{"formula": "surface reaction H2O* + I* → HI* + OH* on the Si-terminated Mo5Si3(110) surface", "xc": "rev-vdW-DF2", "dTS(O-H), breaking bond [angstrom]": 2.41, "forming H-I bond distance at the TS [angstrom]": 1.68, "ν‡ (magnitude of the imaginary frequency, fixed slab) [1/cm]": 75, "Bader charge on the adsorbate in the transition state (net) [e]": -0.75, "zero-point energy correction to the forward activation energy [eV]": -0.13}
{"formula": "bond-breaking step H2O* → OH* + hydrogen adatom on ruthenium (0001) with a preadsorbed PF3 density of 2.9 nm⁻²", "case": "surface cell area 1.02 nm²", "xc": "rev-vdW-DF2", "dTS(O-H), breaking bond [angstrom]": 1.45, "ν‡ (magnitude of the imaginary frequency, fixed slab) [1/cm]": 1149, "Bader charge on the adsorbate in the transition state (net) [e]": -0.32, "zero-point energy correction to the forward activation energy [eV]": -0.21}
{"formula": "dissociation of adsorbed HCOOH into adsorbed HCOO and H on Ir(211) at an EtCp precoverage of 1.6 nm⁻²", "case": "surface cell area 1.82 nm²", "xc": "rev-vdW-DF2", "dTS(O-H), breaking bond [angstrom]": 1.29, "ν‡ (magnitude of the imaginary frequency, fixed slab) [1/cm]": 768, "Bader charge on the adsorbate in the transition state (net) [e]": -0.24, "zero-point energy correction to the forward activation energy [eV]": -0.17}
{"formula": "step H2O* + Cl* → HCl* + OH* on θ-CuAl2(101) terminated by Al/Cu", "xc": "rev-vdW-DF2", "dTS(O-H), breaking bond [angstrom]": 1.56, "forming H-Cl bond distance at the TS [angstrom]": 1.36, "ν‡ (magnitude of the imaginary frequency, fixed slab) [1/cm]": 25, "Bader charge on the adsorbate in the transition state (net) [e]": -0.87, "zero-point energy correction to the forward activation energy [eV]": -0.09}
{"formula": "dissociation of adsorbed HCOOH into adsorbed HCOO and H on Mo(110) at an EtCp precoverage of 2.3 nm⁻²", "case": "surface cell area 1.75 nm²", "xc": "rev-vdW-DF2", "dTS(O-H), breaking bond [angstrom]": 1.25, "ν‡ (magnitude of the imaginary frequency, fixed slab) [1/cm]": 1308, "Bader charge on the adsorbate in the transition state (net) [e]": -1.23, "zero-point energy correction to the forward activation energy [eV]": -0.17}